Calculated properties

Within AM05, tetragonal AuCuBi2O2Se2 in P-4m2 (remark: doubtful: it includes the strain energy of another functional's geometry) is found to have a formation energy of -0.54 eV per atom. Within GAM, rhombohedral Ag2AlGaO4 in R-3m is found to have a formation energy of -1.31 eV per atom.